Calculated properties

Within HISS, a Si dangling bond (backed by two O and one Si) with added OH near the interface of SiO2 on Si(001) (model 2) (d$_{int}$ = 0.9 Å (in a-SiO$_2$, from interface #1)) (remark: one site in one model; the defect moves or rebonds away from this site; the site was built around H, so may be tight; a lower structure may be missing; not checked against measurements) is found to have a binding energy (positive if bound) relative to a free OH radical (Fermi level at the VBM of Si) of 3.52 eV, a binding energy (positive if bound) relative to a free OH radical (Fermi level at mid-gap of Si) of 4.22 eV and a binding energy (positive if bound) relative to a free OH radical (Fermi level at the CBM of Si) of 4.92 eV.
the Σ13 (320)[001] symmetric tilt grain boundary in fcc Cu (tension ⊥ GB, T = 0 K, fixed lateral cell, 50-site bicrystal, min. width 3.6 Å, GB–GB distance 13 Å, E$_{cut}$ 450 eV, ε vs. clean bicrystal length, tension > 0) was studied in RPBE, where its normal stress (at 14.25% strain) equals 13.2 GPa.
An I atom (bonded to H, and to Ru of the surface) of intact adsorbed HI on Ru(0001)-p(2×2)-O (θ = 1/4, hcp sites) (adsorbate coverage of 0.99 per nm²) was studied in PBEsol ΔSCF on r2SCAN+rVV10 geometries (remark: its lab check passed, but had no case like this; at best metastable, as a reacted form is lower), where its core-level I 3d5/2 binding energy (from the Fermi level, calibrated to one measured line) equals 620.68 eV.
The lanthanum-tungsten pair (LaHf–WHf) in ordered Hf$_{0.5}$Zr$_{0.5}$O$_2$ (space group #7) (polar orthorhombic phase, Hf and Zr in alternate (001) planes, charge -2, spin 3/2, about C1 symmetry, nucleus: O with 2 Zr at 2.06 to 2.19 Å, 1 W at 2.16 Å and 1 La at 2.47 Å, 2.16 Å from the atom with the most spin) was studied in HSE06, where its isotropic ¹⁷O hyperfine coupling a equals -3.71 MHz, its axial ¹⁷O hyperfine coupling b (A∥ = a + 2b) equals 1.46 MHz, its quadrupole coupling eQVzz/h of ¹⁷O equals -1.38 MHz, its field-gradient asymmetry η equals 0.44, its net spin on the atom (in its Voronoi cell) equals 0.082 electrons and its net s spin on the atom (in its PAW sphere) equals 0.001 electrons.
The etch reaction CuCl2(s) + 2 iPrOH(g) → Cu(OiPr)2(g) + 2 HCl(g) of bulk CuCl$_2$ crystal (space group C2/m) was studied in HSE06-D3(BJ)//r2SCAN+rVV10 (remark: only r2SCAN+rVV10 has a lab check's verdict), where its overall reaction energy per atom removed equals 3.60 eV.
Within PBEsol, HfO$_2$:In (Pca2₁, 6.25% cation-site substitution, 1.56% of O sites vacant for charge balance) (-2% biaxially strained (111) film, disorder represented by a single Hf$_{30}$In$_2$O$_{63}$ SQS, concerted polarization flip, polar and spacer layers exchanging roles) (remark: the same calculation in r2SCAN+rVV10 missed its lab check; real films switch at far lower fields) is found to have an intrinsic coercive field from the path's steepest slope (forward) of 11.2 MV/cm and an intrinsic coercive field from the path's steepest slope (backward) of 8.7 MV/cm.
gaseous HSO2 (name: hydridodioxosulfur) was studied in G0W0@ωB97X-D3(BJ)//ωB97X-D3(BJ) (remark: not checked against measurements), where its binding energy of occupied level 13 (counted from the highest, with levels of like energy grouped) equals 22.7 eV, its binding energy of occupied level 14 (counted from the highest, with levels of like energy grouped) equals 32.1 eV and its binding energy of occupied level 15 (counted from the highest, with levels of like energy grouped) equals 34.6 eV.
Al diffusion along the Σ7 (321)[-111] symmetric tilt grain boundary in fcc Rh was studied in r2SCAN (remark: this method missed its lab check), where its migration barrier of the pair of substitutional Al and a vacancy on Rh sites (along [-111]) equals 0.98 eV, its migration barrier of the pair of substitutional Al and a vacancy on Rh sites (along [1-45]) equals 0.98 eV, its migration barrier of the Al interstitial or interstitialcy (along [-111]) equals 1.78 eV and its migration barrier of the Al interstitial or interstitialcy (along [1-45]) equals 2.13 eV.
The hafnium-zinc pair (HfGa–ZnGa) in beta-gallium(III) oxide (space group #12) (charge state 0, at the Ga site coordinated by 6 O at 1.94–2.07 Å) was studied in r2SCAN, where its Bader charge of O (one atom 1.3 Å from the defect's centre) equals -1.29 e, its Bader charge of O (one atom 1.6 Å from the defect's centre) equals -1.32 e, its Bader charge of O (one atom 2.4 Å from the defect's centre) equals -1.29 e, its Bader charge of O (one atom 2.5 Å from the defect's centre) equals -1.30 e, its Bader charge of O (one atom 2.6 Å from the defect's centre) equals -1.31 e and its Bader charge of O (one atom 2.7 Å from the defect's centre) equals -1.34 e.
the transition state of the gas-phase silylation Sc(Me-amd)Cp2 + SiH4 → Sc(Me-amd)(SiH3)Cp + CpH (singlet path; Me-amd: N,N'-dimethylacetamidinate) was studied in ωB97X-D3(BJ), where its magnitude of the imaginary frequency equals 283 cm-1, its Sc-H distance (additional bond between the two reactants) equals 2.08 Å, its Sc-H Mayer bond order (additional bond between the two reactants) equals 0.13 and its total Hirshfeld charge on the first reactant's atoms equals 0.21 e.
Within RPBE at r2SCAN's lattice, the boron-zirconium pair (BAl–ZrAl) in wurtzite aluminum nitride (charge -1, Cs symmetry, local vibrational mode: the highest of 2, mainly a stretch of N-B) is found to have a harmonic wavenumber of 1107 cm-1.
Within rev-vdW-DF2, the cleavage of CCO* into C2* and O* on Al/Cu-terminated η2-CuAl(001) (setting with b shortest and a longest) (remark: the surface itself rearranges) is found to have a C-O distance in the transition state (breaking bond) of 1.77 Å, a magnitude of the transition state's imaginary frequency (rigid slab) of 375 cm-1, a net Bader charge on the adsorbate in the transition state of -3.02 e and a zero-point correction to the forward barrier of -0.06 eV.
An O atom (bonded to 1 In and 3 Ga; to 3 Ga without the defect; 2.56 Å from the defect) at interstitial H (charge +1; as a hydroxyl; nearest metals Ga at 2.4 Å, Ga at 2.6 Å, Ga at 2.6 Å, In at 2.6 Å and In at 2.9 Å) in amorphous In-Ga-Zn oxide (In:Ga:Zn = 3:2:1) was studied in LAK on r2SCAN geometries (remark: such values missed their lab check; a learned potential made the glass), where its quadrupole coupling C_Q of ¹⁷O equals 3.77 MHz.
As on Si's site next to Cl on C's site in 4H-SiC (space group P63mc) (on the hexagonal site of Si and the quasi-cubic site of C, net spin 1 μB at charge +3 and 0 μB at charge +2) was studied in HSE06 (remark: the pair isn't bound at some charges), where its transition level above valence band (+3/+2) equals 0.86 eV and its transition level below conduction band (+3/+2) equals 2.28 eV.
Sc on Ga's site next to interstitial N in wurtzite GaN (space group P63mc) (charge +2, spin 1/2, about Cs symmetry, nucleus: N with 3 Ga at 1.92 to 1.96 Å and 1 Sc at 2.03 Å, 2.8 Å from the atom with the most spin, mean of 2 alike) was studied in PBEsol on HSE06 geometries, where its isotropic ¹⁴N hyperfine coupling a equals 2.42 MHz, its axial ¹⁴N hyperfine coupling b (A∥ = a + 2b) equals 1.15 MHz, its quadrupole coupling eQVzz/h of ¹⁴N equals -2.03 MHz and its net spin on the atom (in its Voronoi cell) equals 0.020 electrons.
Os solute in pentatitanium trisilicide (space group #193) (element-rich limits at μ$_i$ = μ$_i$(pure element) or where a vacancy formation energy reaches zero, other compounds neglected) was studied in optB86b-vdW on r2SCAN geometries (remark: not checked against measurements; a lower, disordered structure isn't counted; this route is in doubt), where its equilibrium activation energy of diffusion as an interstitial, from its most stable site (Ti-rich) equals 2.04 eV and its equilibrium activation energy of diffusion as an interstitial, from its most stable site (Si-rich) equals 2.71 eV.
Within r2SCAN on r2SCAN+rVV10 geometries, an O atom (in C6H18N3O3Zr; bonded to H and O; donating an H bond to O) of the adsorbed product of the step O-Zr(NMe2)3* + O3 → O-Zr(NMe2)2(NMeCH2-OOOH)* (earlier: Zr(NMe2)4 binds at O-H and loses NMe2 as HNMe2) on SiO$_2$(101) (α-cristobalite, single SiOH: 4.9 nm⁻²) (adsorbate coverage of 0.61 per nm²) (remark: the product may have lower forms; less sure, as electrons probably drifted into a level that the hole pulls down) is found to have a Bader charge of O (with the core hole, counting its charge) of -0.39 e and an adsorbate's gain of Bader electrons with the core hole (which overstates the charge transfer) of 0.12.
Within PBEsol ΔSCF on r2SCAN+rVV10 geometries, a C atom (bonded to 3 H and C; one of 8 alike) of intact adsorbed Ti(OiPr)4 on hydroxylated m-HfO$_2$($\bar{1}$11) with terminal and bridging OH coverages of 2.3 and 2.3 nm⁻² (adsorbate coverage of 0.57 per nm²) (remark: not checked against measurements) is found to have a core-level C 1s binding-energy shift (relative to C bonded to 3 H and C in gaseous Ti(OiPr)4) of -0.44 eV.
gaseous ReCl (name: rhenium monochloride) was studied in binary-encounter-Bethe (BEB) theory on G0W0 levels//ωB97X-D3(BJ) (remark: not checked against measurements; a ground state's spin is unsure), where its electron-impact ionization rate coefficient (Maxwellian electrons, kT = 2 eV) equals 9e-16 m³/s, its electron-impact ionization rate coefficient (Maxwellian electrons, kT = 3 eV) equals 5e-15 m³/s, its electron-impact ionization rate coefficient (Maxwellian electrons, kT = 5 eV) equals 2.4e-14 m³/s and its electron-impact ionization rate coefficient (Maxwellian electrons, kT = 10 eV) equals 9.6e-14 m³/s.
the gas-phase abstraction RuH2(PF3)4 + OH → RuH(PF3)4 + H2O was studied in ωB97X-D3(BJ), where its Hirshfeld charge on the Ru in the first product equals -0.03 e, its O-H distance (new bond in the second product) equals 0.96 Å, its O-H Mayer bond order (new bond in the second product) equals 1.00 and its Hirshfeld charge on the O in the second product equals -0.33 e.
Within HSE06 (relaxed in HSE06) + transition-state theory with r2SCAN prefactors, H interstitial in an amorphous In-Zn mixed oxide (In:Zn = 5:1 by moles of metal) (realization no. 3 of the 174-atom cell) (remark: a learned potential made the glass; the activation energy is too high, to judge by measurements; corrected for the glass's own relaxation) is found to have a log10 of the defect's diffusivity in cm²/s (at 400 °C, Fermi level at the conduction band minimum, with trapping at charge -1) of -9.3.
A carbon-for-oxygen substitution (CO) in A-lanthana (net magnetization 0 μB (q = +4), 1 μB (q = +3), metastable geometry for q = +3) was studied in HSE06 (remark: it has rearranged away from the named sites; one charge is never the lowest (negative U); an unsure charge correction; the host also self-traps holes; such barriers missed their lab check, and real ones can be far lower), where its classical capture barrier from the configuration-coordinate curves (hole capture at charge +3) equals 0.59 eV and its Marcus capture barrier (hole capture at charge +3) equals 0.78 eV.
An yttrium-for-tin substitution (YSn) in cassiterite (stannic oxide) (charge +1, spin 1, about C2v symmetry, nucleus: Y with 6 O at 2.12 to 2.40 Å, part of the defect, 2.4 Å from the atom with the most spin) was studied in HSE06 (remark: the isotropic part lacks core polarization), where its principal ⁸⁹Y hyperfine value (smallest in size) equals 4.34 MHz, its principal ⁸⁹Y hyperfine value (middle in size) equals 4.40 MHz and its principal ⁸⁹Y hyperfine value (largest in size) equals 4.42 MHz.
Within RPBE, Ti diffusion along the Σ11 (332)[1-10] symmetric tilt grain boundary in bcc Mo (remark: the same calculation in r2SCAN missed its lab check) is found to have a migration barrier of the pair of substitutional Ti and a vacancy on Mo sites (along [1-10]) of 1.77 eV, a migration barrier of the pair of substitutional Ti and a vacancy on Mo sites (along [11-3]) of 1.50 eV, a migration barrier of the Ti interstitial or interstitialcy (along [1-10]) of 1.02 eV and a migration barrier of the Ti interstitial or interstitialcy (along [11-3]) of 0.64 eV.